## Zn4CdTe4Se (Imm2), Se-site Ge
the study of a defect (r²SCAN+rVV10, against HSE06's band edges) results
formation energy of the defect with the Fermi level at mid-gap, under growth conditions that favour it: 1.74 eV
E_form (lowest-energy defect site, midgap EF, growth conditions favouring the defect): 1.74 eV

## CdAg2SiS4 (Pmn2_1), Zn interstitial
the study of a defect (r²SCAN, against HSE06's band edges) results
formation energy of the defect with the Fermi level at mid-gap, under growth conditions that favour it: 2.81 eV
interstitial formation energy at mid-gap (elemental reference): 1.50 eV

## CdZn4Se4S (Imm2), Sb on S's site
the study of a defect (r²SCAN, against HSE06's band edges, with one trapped carrier's self-interaction removed) results
formation energy of the defect with the Fermi level at mid-gap, under growth conditions that favour it: 1.45 eV

## monoclinic Ga2CaO4, Ga-site Mo
the study of a defect (r²SCAN, against HSE06's band edges) results
formation energy of the defect with the Fermi level at mid-gap, under growth conditions that favour it: 0.15 eV